DFT results

Compound & Symmetry & Functional & Average volume per atom [Å³/atom] \\
\hline
Ge₄La₃Zn₄ & C2/m, No. 12 & r2SCAN & 22 \\
Co₂Ga₇Zn₃ & C2/c, No. 15 & r2SCAN & 16 \\
C₉H₈N₃O₅SV & P2₁/m, No. 11 & r2SCAN+rVV10 & 10 \\
Cu₄Si₄Zr₃ & Immm, No. 71 & r2SCAN & 15 \\
NbRh₂V₅ & P-4m2, No. 115 & r2SCAN & 14 \\
AgAuBi₂Ca₂ & Pm, No. 6 & r2SCAN+rVV10 & 27 \\
La₂MgNi₄Si₃ & P-4m2, No. 115 & r2SCAN & 17 \\
Ge₂RhSrZn & I-4m2, No. 119 & r2SCAN & 19 \\